LiPb2PdO6 [P21/c] | r2SCAN meta-GGA | average atomic basin volume of lithium from Bader analysis: 3.1 Å³ | average atomic basin volume of lead from Bader analysis: 15.5 Å³ | average atomic basin volume of palladium from Bader analysis: 10.5 Å³ | average atomic basin volume of oxygen from Bader analysis: 12.3 Å³
C6H7NO2 [No. 2] | r2SCAN+rVV10 | average atomic basin volume of carbon from Bader analysis: 9.1 Å³ | average atomic basin volume of hydrogen from Bader analysis: 4.8 Å³ | average atomic basin volume of oxygen from Bader analysis: 16.0 Å³ | average atomic basin volume of nitrogen from Bader analysis: 14.6 Å³
Cl4 F2 Ge1 K2 [No. 12] | r2SCAN meta-GGA | average atomic basin volume of potassium from Bader analysis: 21.1 Å³ | average atomic basin volume of germanium from Bader analysis: 7.4 Å³ | average atomic basin volume of chlorine from Bader analysis: 30.8 Å³ | average atomic basin volume of fluorine from Bader analysis: 17.2 Å³
alpha-ZnSO4 | r2SCAN meta-GGA | average atomic basin volume of zinc from Bader analysis: 9.1 Å³ | average atomic basin volume of sulfur from Bader analysis: 3.4 Å³ | average atomic basin volume of oxygen from Bader analysis: 14.0 Å³
Br3 Cs1 [No. 62] | r2SCAN+rVV10 | average atomic basin volume of cesium from Bader analysis: 37.6 Å³ | average atomic basin volume of bromine from Bader analysis: 37.3 Å³
V2Mn3CoGa2 [R3m] | r2SCAN meta-GGA | average atomic basin volume of vanadium from Bader analysis: 11.6 Å³ | average atomic basin volume of manganese from Bader analysis: 13.1 Å³ | average atomic basin volume of cobalt from Bader analysis: 14.1 Å³ | average atomic basin volume of gallium from Bader analysis: 15.3 Å³
N3 Np2 [No. 206] | r2SCAN meta-GGA | average atomic basin volume of neptunium from Bader analysis: 17.4 Å³ | average atomic basin volume of nitrogen from Bader analysis: 13.9 Å³
CsNaSnI6 [P312] | r2SCAN+rVV10 | average atomic basin volume of cesium from Bader analysis: 41.0 Å³ | average atomic basin volume of sodium from Bader analysis: 9.8 Å³ | average atomic basin volume of tin from Bader analysis: 18.0 Å³ | average atomic basin volume of iodine from Bader analysis: 53.8 Å³